First-principles data

| formula | space group | case | theory | remark | surface energy [J/m²] |
|---|---|---|---|---|---|
| Pt5Cu | C2/m | (110) surface, 8.0 Å film | HSEsol | doubtful: it includes the strain energy of another functional's geometry | 2.25 |